DFT results

Sn<sub>2</sub>PtS<sub>6</sub> (space group #12) (-1.5% biaxial strain in the (001) plane) was studied in r2SCAN+D3(BJ), where its cell volume per atom equals 21.2 Å³ per atom.
YbMn<sub>2</sub>Ge<sub>2</sub> (space group #139) (+0.8% biaxial strain in the (001) plane) was studied in r2SCAN (remark: not the ground state), where its lattice strain Δd/d<sub>0</sub> of the (001) planes equals -0.495 %.
Within LDA, NbAgCu<sub>4</sub> (space group #216) is found to have a cell volume per atom of 12.7 Å³ per atom.
Mg5SSeTe3 (space group #160) was studied in PBEsol, where its hole effective mass (harmonic mean over directions) equals 0.497 m_0.
Cs2LiCrH6 (space group P-3m1) (spins alternating (10-10) planes) was studied in revTPSS, where its magnetization M equals 0.00 μB/atom.
Within PBEsol, Mn<sub>7</sub>Ni (space group #47) (remark: doubtful) is found to have a magnetization M of 0.06 μB/atom.
Mn<sub>3</sub>FeAl<sub>4</sub> (space group #123) (-3% uniaxial strain along [001]) was studied in PBEsol, where its unit cell dimension a equals 2.866 angstrom, its length of lattice vector c equals 11.82 angstrom, its mass per unit volume equals 5.619 g/cm³, its avg. NN distance r<sub>NN</sub> equals 2.491 angstrom, its smallest first-neighbour distance of iron equals 2.434 angstrom and its longest Fe–neighbour distance in the first coordination sphere equals 2.434 angstrom.
RuNi<sub>2</sub>Al<sub>3</sub> (space group #123) was studied in SevenNet-l3i5 (machine-learned potential), where its cell volume per atom equals 12.7 Å³ per atom.
Within r2SCAN, SrScNi<sub>2</sub>Ga<sub>2</sub> (space group #164) (on the lattice of SrScPt2Ga2) is found to have a theoretical band gap of 0.00 eV.
In3Ga4P4As3 (space group R3m) (-3% biaxial strain in the (0001) plane) was studied in HSE06 (remark: doubtful: the cell may not be fully relaxed), where its theoretical band gap equals 0.98 eV.
Within HSE06, RbPbP (space group P63mc) (on the lattice of RbPbAs) is found to have a theoretical band gap of 0.78 eV.
C<sub>17</sub>H<sub>10</sub>N<sub>5</sub>O<sub>8</sub>Te<sub>4</sub> (space group #2) was studied in HSE06+D3(BJ), where its theoretical band gap equals 1.05 eV.